Simulation summary

Calculations on Mg2Cd2Zn2Se5S (C2) with r²SCAN-L (remark: doubtful: it includes the strain energy of another functional's geometry) yield an E_form of -0.97 eV/atom.

With MACE-MPA-0 (machine-learned potential), we obtain for triclinic K2SeSO5 (#1) an E_form of -1.56 eV/atom.